First-principles data

hexagonal TaSi₂, ε_[11-20] = +2%, uniaxial | GGA-PBEsol | density of states N(E) averaged over approximately EF ± 0.2 eV: 0.359 states/eV per atom | total energy per atom referenced to zero strain: 6.143 meV/atom | axial stress under uniaxial loading (tensile positive): 6.770 GPa
D022 ZrAl3 (I4/mmm) | GW (G0W0 from PBEsol) | density of states N(E) averaged over approximately EF ± 0.2 eV: 0.314 states/eV per atom | average band velocity magnitude at EF: 6.643 10⁵ m/s
Ca₂RuCoSn₄ (Amm2), +1% equibiaxial strain in (001) | GGA-PBEsol | density of states N(E) averaged over approximately EF ± 0.2 eV: 0.529 states/eV per atom | total energy per atom referenced to zero strain: 2.311 meV/atom | mean in-plane normal stress in the tension-positive convention: 1.713 GPa
Sc₂ZnSb₄ (P-4m2) | MS0 | density of states N(E) averaged over approximately EF ± 0.2 eV: 0.311 states/eV per atom
Ta₄Pt₅Pd (P4/mmm), ε_[100] = +4.5%, uniaxial | optB88-vdW | density of states N(E) averaged over approximately EF ± 0.2 eV: 0.755 states/eV per atom
cubic perovskite BaNiO₃ (Pm-3m), constrained to the SrNiO₃ lattice | AM05+U | density of states N(E) averaged over approximately EF ± 0.2 eV: 0.561 states/eV per atom | maximum spin magnetic moment on a single atom: 1.114 μ_B
Zr₅Si₄ (R-3m) | r2SCAN meta-GGA | density of states N(E) averaged over approximately EF ± 0.2 eV: 0.328 states/eV per atom
fcc Rh, -1% equibiaxial strain in (110) | r2SCAN meta-GGA | density of states N(E) averaged over approximately EF ± 0.2 eV: 1.236 states/eV per atom | average band velocity magnitude at EF: 6.403 10⁵ m/s | total energy per atom referenced to zero strain: 5.211 meV/atom | mean in-plane normal stress in the tension-positive convention: -6.195 GPa
Au5NiBi (P4/mmm) | vdW-DF3-opt1 | density of states N(E) averaged over approximately EF ± 0.2 eV: 0.518 states/eV per atom
VCo3 (Pm-3m) | GGA-PBEsol | density of states N(E) averaged over approximately EF ± 0.2 eV: 0.861 states/eV per atom | average band velocity magnitude at EF: 2.760 10⁵ m/s
MoGa (Pnma) | vdW-DF-C09 | density of states N(E) averaged over approximately EF ± 0.2 eV: 1.022 states/eV per atom
Ag₄Au₅Mn (P2/m) | optB88-vdW (remark: not the ground state) | density of states N(E) averaged over approximately EF ± 0.2 eV: 0.328 states/eV per atom | spin polarization around the Fermi energy: -24.28 % | maximum spin magnetic moment on a single atom: 4.092 μ_B
BaNbF6 (Fm-3m), on the lattice of SrNbF6 | SOGGA (remark: doubtful: the average over energy may be far from the value at the Fermi level itself, and can even change the other way) | density of states N(E) averaged over approximately EF ± 0.2 eV: 1.581 states/eV per atom
MgCu₂WN₄ (I-42m) | v2-sregTM | density of states N(E) averaged over approximately EF ± 0.2 eV: 0.660 states/eV per atom
IrCu₅ (R32), -0.75% equibiaxial strain in (10-10) | HSE12s | density of states N(E) averaged over approximately EF ± 0.2 eV: 0.277 states/eV per atom | total energy per atom referenced to zero strain: 0.957 meV/atom | mean in-plane normal stress in the tension-positive convention: -1.672 GPa
Y2TaNbSn2 (P-4m2) | GGA-PBEsol | density of states N(E) averaged over approximately EF ± 0.2 eV: 1.037 states/eV per atom
Ti₂Co (I4/mmm), ε_[110] = +1.2%, uniaxial | HSE06 hybrid DFT | density of states N(E) averaged over approximately EF ± 0.2 eV: 0.540 states/eV per atom | spin polarization around the Fermi energy: 15.91 % | maximum spin magnetic moment on a single atom: 1.671 μ_B | total energy per atom referenced to zero strain: 1.345 meV/atom | axial stress under uniaxial loading (tensile positive): 2.293 GPa
PbSn₂ZnTe₄ (P4mm), at p = 2 GPa | r2SCAN meta-GGA | density of states N(E) averaged over approximately EF ± 0.2 eV: 0.164 states/eV per atom
ZrSnSe2Te2 (P2/m), on the lattice of TiSnSe2Te2 | MGGAC | density of states N(E) averaged over approximately EF ± 0.2 eV: 0.316 states/eV per atom
gamma-Nb₄N₃ (I4/mmm) | MS2 | density of states N(E) averaged over approximately EF ± 0.2 eV: 0.385 states/eV per atom
TiTeSe₂ (Pm), ε_[100] = +2.4%, uniaxial | HSE06+D3(BJ) (remark: doubtful: the average over energy may be far from the value at the Fermi level itself, and can even change the other way) | density of states N(E) averaged over approximately EF ± 0.2 eV: 0.101 states/eV per atom
PdB₂SiO₆ (R-3) | MS-PBEl (remark: doubtful: a missing or small moment may come from starting with too little spin, or none) | density of states N(E) averaged over approximately EF ± 0.2 eV: 0.989 states/eV per atom
ZnAu2Ga (P63/mmc), at 7.5 GPa | vdW-DF3-opt2 | density of states N(E) averaged over approximately EF ± 0.2 eV: 0.189 states/eV per atom
UNi₂ (Cmcm) | GGA-PBEsol | density of states N(E) averaged over approximately EF ± 0.2 eV: 1.938 states/eV per atom
Pd₂CoSn₄ (C2/m) | GGA-PBEsol | density of states N(E) averaged over approximately EF ± 0.2 eV: 0.453 states/eV per atom
AuCuIn2Si4 (P3m1) | BEEF-vdW (remark: doubtful) | density of states N(E) averaged over approximately EF ± 0.2 eV: 0.483 states/eV per atom
L12 VPd₃ | GGA-PBEsol | density of states N(E) averaged over approximately EF ± 0.2 eV: 1.160 states/eV per atom | spin polarization around the Fermi energy: 88.76 % | maximum spin magnetic moment on a single atom: 1.307 μ_B
V₆ReMn (Cmmm) | GGA-PBEsol | density of states N(E) averaged over approximately EF ± 0.2 eV: 0.793 states/eV per atom
NbWMo (P3m1), at p = 16 GPa | SCAN+rVV10 | density of states N(E) averaged over approximately EF ± 0.2 eV: 0.445 states/eV per atom | average band velocity magnitude at EF: 8.717 10⁵ m/s
L10 FeNi (P4/mmm), at 8 GPa | DFT-LDA | density of states N(E) averaged over approximately EF ± 0.2 eV: 0.666 states/eV per atom | average band velocity magnitude at EF: 4.273 10⁵ m/s | spin polarization around the Fermi energy: -16.52 % | maximum spin magnetic moment on a single atom: 2.402 μ_B; vs measured: Fe0.5Ni0.5 (alloy, Fm-3m) at ambient pressure: ordered moment 2.54 μB (single crystal, for Fe, 300 K, disordered, neutron scattering)
MnRu (Pm-3m), constrained to the MnFe lattice | DFT-LDA | density of states N(E) averaged over approximately EF ± 0.2 eV: 1.277 states/eV per atom | average band velocity magnitude at EF: 3.621 10⁵ m/s | spin polarization around the Fermi energy: 28.06 % | maximum spin magnetic moment on a single atom: 2.149 μ_B
Nb₃In (Pm-3n), ε_biax = +2% in the (001) plane, all other strains zero | r2SCAN meta-GGA | density of states N(E) averaged over approximately EF ± 0.2 eV: 1.522 states/eV per atom | total energy per atom referenced to zero strain: 14.96 meV/atom | mean in-plane normal stress in the tension-positive convention: 6.454 GPa